crystal & space group & case & theory & remark & orientationally averaged effective hole mass (harmonic average) [m0] \\
\hline
HfSiC2 & P3m1 & -2.4% uniaxial strain along [1-100] & DFT-PBEsol & doubtful & 0.646 \\
BeZn$_2$S$_3$ & P3m1 & - & DFT (LDA) & - & 0.422 \\